formula	space group	case	method	remark	substitutional energy [eV]
Cd2STe	No. 115	P dopant on a Te site, 1 in 8	PW91	doubtful: it includes the strain energy of another functional's geometry	1.44
chalcopyrite copper indium diselenide	No. 122	Zn dopant on an In site, 1 in 8	DFT (LDA)	doubtful: it includes the strain energy of another functional's geometry	0.03
aluminium oxide	No. 148	In dopant on an Al site (site 1 of 3), 1 in 16	DFT (LDA)	-	5.14
W3MoSe7Te	Cm	Ta substituting for W (site 1 of 3), 1 in 6	vdW-DF2	doubtful: it includes the strain energy of another functional's geometry	-0.82
WMo2	No. 164	Zr dopant on a W site, 1 in 9	DFT (r2SCAN)	-	-0.11
Zr2TiGeO8	No. 47	F dopant on an O site (next to 2 Ge and 1 Zr), 1 in 24	DFT-PBE	-	-0.56
LiPdGa2	No. 225	Ge dopant on a Ga site, 1 in 16	AM05	doubtful: it includes the strain energy of another functional's geometry	0.36
tantalum(V) oxide	No. 65	Ge dopant on a Ta site, under +0.8% of biaxial strain in the (001) plane, 1 in 12	DFT-PBEsol	-	6.45
zinc metastannate	No. 161	Sb dopant on a Zn site, 1 in 8	DFT-PBE	doubtful	2.26
BaAl4	No. 139	Si dopant on an Al site (5-fold site), under +1.5% of biaxial strain in the (001) plane, 1 in 20	DFT (LDA)	-	-0.12
SnSi2	P-3m1	B substituting for Si (next to 1 Si and 3 Sn), 1 in 16	DFT-PBE	doubtful	0.63
boron subarsenide (B6As)	-	Si dopant on an As site, 1 in 4	DFT (r2SCAN)	doubtful: it includes the strain energy of another functional's geometry	1.79